First-principles data

Task: estimate the PBEsol result for Ti15MnC13 in R3m, #160.
Answer: ΔH_f -0.83 eV per atom

Experimentally, Mg2SiO4 (forsterite, Pnma) has a formation enthalpy of -2174.4 kJ/mol (298 K, assessed for consistency with phase equilibria).
Task: estimate the r2SCAN result for Mg2SiO4 in P-42_1m, #113.
Answer: ΔH_f -2.95 eV per atom

Task: estimate the r2SCAN result for AlGe4 in Pmma, #51.
Answer: ΔH_f 0.03 eV per atom

Task: estimate the r2SCAN+rVV10 result for GaNbSbO5 in P-1.
Answer: ΔH_f -2.19 eV per atom

Q: What does r2SCAN+rVV10 give for RuIrO5 in C222_1, #20?
A: The ΔH_f is -0.95 eV per atom.

Task: estimate the r2SCAN+rVV10 result for CaLa2IrO6 in P21/c.
Answer: ΔH_f -2.85 eV per atom

Q: What does r2SCAN give for CoZnB in Pnma, #62?
A: The ΔH_f is 0.03 eV per atom.

Q: What does r2SCAN give for GeRu2O6 in P21/c?
A: The ΔH_f is -1.40 eV per atom.